Computed values

* (111) facet of Rh (120 °C, 100 Pa): RPBE lowest exchange energy with the second layer 0.00 eV, barrier of O + H 1.20 eV, barrier of OH + H 0.82 eV
* TiN: the TiN(001) surface with 1 N, 1 O and 2 H added, structure fd4a4c: DFT-r2SCAN energy from the start -0.34 eV
* cubic Ni2 Sr1 [Fd-3m]: DFT-PBE formation energy 0.01 eV/atom
* ThS [Fm-3m]: DFT-r2SCAN formation energy -2.04 eV/atom [measured: formation enthalpy -94.5 kcal/mol (single crystal, 298 K)]
* 1T-Nb<sub>2</sub>CS<sub>2</sub> [P-3m1]: r2SCAN+rVV10 magnetic moment 0.00 μB/atom
* orthorhombic H5 Na3 Ni1 [Cmcm]: PET-MAD corrected by r2SCAN, by classical dynamics (remark: an upper limit) log10 of H's tracer diffusion coefficient (or its upper limit) at 600 K with 2% of its sites empty, in dynamics under a potential corrected by DFT -7.97 cm²/s, log ionic conductivity of H (or its upper limit) at 600 K with 2% of its sites empty -2.82 log₁₀ of S/cm
* orthorhombic As1 Ge1 Se1 [Pnna]: r2SCAN+D4 density 4.83 g/cm³, energy above competing phases -23 meV/atom [measured: density 5.03 g/cm³ (X-ray density, X-ray diffraction)]
* trigonal Ac1 Ge1 In1 [P3m1], (10-11) facet: DFT-r2SCAN surface energy 0.67 J/m2